{"formula": "KLuF4", "sg": "I41/a", "xc": "GGA-PBE", "V/N [Å³ per atom]": 15.8}
{"formula": "SrHg(CO3)2", "sg": "No. 148", "xc": "HSE", "calculated bandgap energy [eV]": 3.76}
{"formula": "CsBiSiS4", "sg": "No. 14", "xc": "DD-RSH-CAM with spin-orbit coupling", "calculated DD-RSH-CAM direct–fundamental gap difference E_g,dir − E_g [eV]": 0.07}
{"formula": "Li3Sc6Ag5Si4", "sg": "No. 189", "xc": "r²SCAN", "magnetization M [μ_B/atom]": 0.00}
{"formula": "CeMgN2", "sg": "R-3m", "xc": "r²SCAN", "calculated density [g/cm3]": 5.86, "ΔE vs. competing phases [meV atom⁻¹]": 41, "crystal binding energy relative to isolated atoms [eV per atom]": 5.08}
{"formula": "Rh2ZrIn", "sg": "Fm-3m", "xc": "r²SCAN", "enthalpy of formation [eV per atom]": -0.83}
{"formula": "KNaTiO3", "sg": "C2/c", "xc": "r²SCAN+rVV10", "magnetization M [μ_B/atom]": 0.00}
{"formula": "NaSc(CO3)2", "sg": "No. 148", "xc": "r²SCAN", "enthalpy of formation [eV per atom]": -2.25}